crystal, symmetry, case, method, remark, result
NbW3S5Se3, "P3m1, no. 156", -, DFT (LDA), -, density of states within about 0.4 eV of the Fermi energy 0.209 states/eV per atom
CrAs2, "Pnn2, no. 34", "selenium atom occupying an arsenic lattice site, 1 in 24", r2SCAN+rVV10, doubtful: it includes the strain energy of another functional's geometry, substitutional energy -0.5 eV